PBEsol run on Ir2Nb3Ti3 (R32, no. 155) (remark: doubtful: the average over energy may be far from the value at the Fermi level itself, and can even change the other way) finished: N(E) within ~0.2 eV of EF = 0.733 states/eV per atom
LDA run on AgNb2 (I4/mmm, no. 139) finished: N(E) within ~0.2 eV of EF = 0.737 states/eV per atom
r²SCAN+D3(BJ) run on ruthenium sesquisilicide (I4/mmm, no. 139) finished: N(E) within ~0.2 eV of EF = 0.400 states/eV per atom, spin polarization P close to the Fermi level = -15.01 %, highest spin moment of any atom = 0.580 μ_B
AM05 run on NbRu3 (I4/mmm) finished: N(E) within ~0.2 eV of EF = 1.076 states/eV per atom, mean Fermi velocity ⟨vF⟩ = 4.398 10⁵ m/s
WC run on MnAl (Cmcm) finished: N(E) within ~0.2 eV of EF = 0.575 states/eV per atom, mean Fermi velocity ⟨vF⟩ = 3.737 10⁵ m/s, spin polarization P close to the Fermi level = -17.91 %, highest spin moment of any atom = 2.599 μ_B [observed: MnAl (τ, P4/mmm): ordered moment 1.94 μB (for Mn)]
r2SCAN run on InY2 (P6_3/mmc, no. 194), +2.4% uniaxial strain along [1-100] finished: N(E) within ~0.2 eV of EF = 1.249 states/eV per atom, strain-induced change in total energy = 2.030 meV/atom, σ (uniaxial, tension positive) = 0.977 GPa
WC run on Sn2Cu2Ni3Co (Fmmm, no. 69) finished: N(E) within ~0.2 eV of EF = 0.455 states/eV per atom
BEEF-vdW run on Nb2TiYGe2 (P4mm, no. 99) finished: N(E) within ~0.2 eV of EF = 0.854 states/eV per atom
HSE06 run on Rh2Ta (Cmcm, no. 63) finished: N(E) within ~0.2 eV of EF = 0.461 states/eV per atom
HSE06 run on ordered W0.5Mo0.5Pt2 (P4/mmm, no. 123), +2.4% uniaxial strain along [001] finished: N(E) within ~0.2 eV of EF = 0.503 states/eV per atom, σ (uniaxial, tension positive) = 6.882 GPa
PBEsol run on Cd4Bi (P-3m1), on the lattice of In4Bi finished: N(E) within ~0.2 eV of EF = 0.441 states/eV per atom
r²SCAN+SOC run on Ga4N3As (Pmm2, no. 25) finished: N(E) within ~0.2 eV of EF = 0.064 states/eV per atom
SCAN run on PdPtAl2 (P4/mmm, no. 123), on the lattice of Mg2PtPd finished: N(E) within ~0.2 eV of EF = 0.394 states/eV per atom, mean Fermi velocity ⟨vF⟩ = 7.029 10⁵ m/s
PBEsol run on InRh4ZrMg2 (P4/mmm, no. 123) (remark: doubtful: the average over energy may be far from the value at the Fermi level itself, and can even change the other way) finished: N(E) within ~0.2 eV of EF = 0.229 states/eV per atom
PBEsol run on Zn3Co4Fe (P4/mmm, no. 123) finished: N(E) within ~0.2 eV of EF = 1.016 states/eV per atom, spin polarization P close to the Fermi level = -66.26 %, Hill-averaged shear modulus GH = 82.87 GPa, Hill-averaged Young's modulus = 217.3 GPa, C11 = 243.0 GPa, C12 = 168.8 GPa
LDA run on GaAuLaCa (F-43m, no. 216) finished: N(E) within ~0.2 eV of EF = 0.649 states/eV per atom, mean Fermi velocity ⟨vF⟩ = 4.644 10⁵ m/s